First-principles data

In the lab, LiH (Fm-3m) shows a shear modulus of 35.9 GPa (polycrystal, 298 K, 6Li isotope, ultrasound), a Young's modulus of 77.6 GPa (polycrystal, 298 K, 7Li isotope, ultrasound), a C11 of 65.31 GPa (single crystal, 298 K, natural Li isotopes, adiabatic), a C12 of 14.93 GPa (single crystal, 298 K, 7Li isotope, adiabatic) and a C44 of 46.37 GPa (single crystal, 298 K, 7Li isotope, adiabatic). Within PBEsol, NaCl-type lithium hydride is found to have an arithmetic mean of the Voigt and Reuss shear moduli of 45.69 GPa, a Hill Young's modulus E$_H$ of 97.58 GPa, an elastic stiffness constant C$_{11}$ of 92.26 GPa, an elastic stiffness constant C$_{12}$ of 10.33 GPa and an elastic stiffness constant C$_{44}$ of 49.14 GPa.

Within vdW-DF-cx, BiInO2S (space group I4mm) is found to have a computed band gap of 0.24 eV.

orthorhombic Co1 Fe6 Pd1 (space group Amm2) was studied in PBEsol, where its distance from Pd to its farthest first-shell neighbor equals 2.885 Å.

trigonal ordered Mg$_{0.5}$Zn$_{0.5}$O (space group P3m1) was studied in PET-OMat-S+D3(BJ) (machine-learned potential), where its average volume per atom equals 12.0 Å^3/atom.

sinoite (disilicon dinitride oxide) (+3% biaxial strain in the (100) plane) was studied in r²SCAN, where its harmonic average of the effective mass of holes over crystal directions equals 2.436 m₀.

ellisite (Tl$_3$AsS$_3$) (at 6 GPa) was studied in PBE, where its computed band gap equals 0.38 eV.

In experiments on ZrO2 (Fm-3m), the band gap is 5.8 eV (cubic fluorite, indirect). cubic ZrO2 (space group Fm-3m) was studied in PBEsol, where its computed band gap equals 3.33 eV.

Within HSE06@PBE, tetragonal Al2 La1 O6 Y1 (space group I-42m) is found to have a computed band gap of 5.43 eV.

cubic Hg4 O7 Te1 (space group F-43m) was studied in LDA, where its unit-cell parameter a equals 9.268 Å and its calculated density equals 8.695 g cm⁻³.

Within PBE+D3(BJ), trigonal Ca1 Hg2 O5 Sn1 (space group P3m1) is found to have an average volume per atom of 13.6 Å^3/atom.

Measurements on VC (Fm-3m) find a formation enthalpy of -105.1 kJ/mol (B1, 298 K). Within PBE, B1 vanadium monocarbide is found to have a formation energy per atom of -0.50 eV/atom.

rhombohedral C8 Pb1 Si7 (space group R3m) (+1% biaxial strain in the (0001) plane) was studied in PBEsol, where its average volume per atom equals 11.4 Å^3/atom.